DFT results

r2SCAN predicts that ScAsO3 in No. 15 has a c_V(298 K) of 0.569 J/(g K).

PBEsol on HSE06 bands gives electron transport in AgCd2GaSe4 (silver cadmium gallium selenide) in No. 121 a drift mobility at room temperature of 1100 cm²/Vs, a weighted mobility (T = 300 K) of 45 cm²/Vs, a diffusion constant at room temperature of 28 cm²/s, a momentum relaxation time at room temperature of 80 fs, a percentage of resistivity due to acoustic-phonon scattering, rounded to the nearest 5 percent of 0.00 and a conductivity effective mass m*_c at room temperature of 0.13 m0.

HSE06+SOC predicts that BaMgSi (barium magnesium silicide) in No. 62 has a c-axis electrical conductivity per relaxation time σ/τ of the undoped material at room temperature of 0.0028 ×10¹⁸ per Ω m s, a c-axis electrical conductivity per relaxation time σ/τ of the undoped material at 600 K of 0.25 ×10¹⁸ per Ω m s and a c-axis electrical conductivity per relaxation time σ/τ of the undoped material at 900 K of 1.4 ×10¹⁸ per Ω m s.

r2SCAN predicts that BeZnSn2As4 in I-42m has an average on-site IFC (Be) of 111 N/m, an average on-site IFC (Zn) of 99 N/m, an average on-site IFC (Sn) of 172 N/m and an average on-site IFC (As) of 158 N/m.

r2SCAN predicts that ν-DyBO3 in P-1 has a frequency of the strongest IR mode of 1360 cm⁻¹, an infrared intensity I_IR of the strongest IR-active phonon of 924 km/mol, a total intensity of the IR-active modes of 4405 km/mol and a highest polar longitudinal optical phonon frequency of 1486 cm⁻¹.

r2SCAN gives ThCr2Si2-type ScCo2Si2 a 1D u_rms(Sc) at 298 K of 0.076 Å, a 1D u_rms(Co) at 298 K of 0.060 Å and a 1D u_rms(Si) at 298 K of 0.063 Å.

r2SCAN+U gives GaCrF6 (gallium chromium fluoride) in No. 148 (temperature: 600 K) a lattice thermal conductivity along the a axis within a single 100 nm grain of 4.5 W/mK, a lattice thermal conductivity κ_L of an individual 100 nm crystallite along the b axis of 4.5 W/mK and a lattice contribution to the thermal conductivity along c within one grain of size 100 nm of 6.4 W/mK.

r2SCAN+SOC predicts that holes in GaAlO2 in R-3m (remark: The undoped crystal's own electrons and holes change the coefficient by 10 μV/K or more up to 10¹⁹ per cm³ at 300 K, up to 10²⁰ at 600 K and up to 10²⁰ at 900 K, and the second set's often at heavier doping and lower temperature too. Those values hang on the overlap, and on giving electrons and holes the same relaxation time. r2SCAN can close a real gap. HSE06 gives these bands a gap of 0.08 eV) has a thermopower S with 1e+18 carriers/cm³ at room temperature of 73 uV/K, a thermopower S with 1e+19 carriers/cm³ at room temperature of 77 uV/K and a thermopower S with 1e+20 carriers/cm³ at room temperature of 34 uV/K.

r2SCAN+SOC gives holes in BaSrCaSeO6 in No. 216 a max. power factor/τ (T = 300 K) of 33 ×10¹⁰ W/(m K² s), a max. power factor/τ (T = 600 K) of 54 ×10¹⁰ W/(m K² s) and a max. power factor/τ (T = 900 K) of 61 ×10¹⁰ W/(m K² s).

r2SCAN gives Ti4C3O in Cmmm a cell volume per atom of 10.0 Å³/atom.

r2SCAN predicts that Na3LiZnTeO6 in No. 5 (remark: without LO-TO splitting) has a highest Γ-point phonon frequency of 655 cm⁻¹.

r2SCAN+SOC predicts that holes in Y(CN2)F in No. 11 has a max. power factor/τ (T = 300 K) of 11 ×10¹⁰ W/(m K² s), a max. power factor/τ (T = 600 K) of 33 ×10¹⁰ W/(m K² s) and a max. power factor/τ (T = 900 K) of 51 ×10¹⁰ W/(m K² s).

PBEsol predicts that Zr2S (zirconium sulfide) in No. 58 has a relative increase in electrical resistivity with temperature at room temperature of 0.37 % per K, an electrical resistivity at 77 K of 16 μΩ·cm, an electrical resistivity ρ at room temperature of a 8 nm wire oriented along the most favourable of the three axes of 99 μΩ·cm, a current-weighted carrier mean free path ℓ (300 K) of 2.7 nm, a τ_Drude (300 K) of 11 fs and an electronic thermal conductivity from the Wiedemann–Franz law at room temperature of 6.1 W/mK.

r2SCAN+SOC predicts that holes in La3MoN5 (lanthanum molybdenum nitride) in No. 140 (remark: The undoped crystal's own electrons and holes change the coefficient by 10 μV/K or more up to 10¹⁹ per cm³ at 900 K, and the second set's often at heavier doping and lower temperature too. Those values hang on the gap, and on giving electrons and holes the same relaxation time. r2SCAN usually makes a gap too narrow. HSE06 gives these bands a gap of 1.48 eV) has a thermopower S with 1e+18 carriers/cm³ at room temperature of 647 uV/K, a thermopower S with 1e+19 carriers/cm³ at room temperature of 450 uV/K, a thermopower S with 1e+20 carriers/cm³ at room temperature of 259 uV/K and a thermopower S with 1e+21 carriers/cm³ at room temperature of 101 uV/K.

r2SCAN predicts that TmNiGe3 (thulium nickel germanide) in No. 65 has a phonon cutoff energy of 40 meV.

r2SCAN+SOC predicts that holes in vanadium oxytrifluoride in No. 14 (remark: The holes are so heavy that they may hop rather than move in bands, which the calculation assumes) has a thermopower S with 1e+18 carriers/cm³ at 900 K of 902 uV/K, a thermopower S with 1e+19 carriers/cm³ at 900 K of 704 uV/K, a thermopower S with 1e+20 carriers/cm³ at 900 K of 505 uV/K and a thermopower S with 1e+21 carriers/cm³ at 900 K of 307 uV/K.